{"compound": "CuKSe", "space_group": "P6₃/mmc", "system": "element: Cu", "method": "r2SCAN, harmonic", "one-dimensional root-mean-square displacement of copper at 298 K from r2SCAN [Å]": 0.115}
{"compound": "GaCd₂CuTe₄", "space_group": "I4̄2m", "method": "r2SCAN+rVV10, harmonic", "one-dimensional root-mean-square displacement of copper at 298 K from r2SCAN [Å]": 0.142}